amorphous InGaZnO4, O atom (bonded to 1 In, 1 Ga and 1 Zn; 3.21 Å from the defect) at interstitial H (charge +1; as a hydroxyl; nearest metals Zn at 2.4 Å, In at 2.7 Å, In at 2.9 Å, Zn at 2.9 Å and In at 2.9 Å); DFT-r2SCAN (remark: such values missed their lab check; a learned potential made the glass; includes a lasting rearrangement of the glass); quadrupole coupling C_Q of ¹⁷O 4.74 MHz; field-gradient asymmetry η 0.57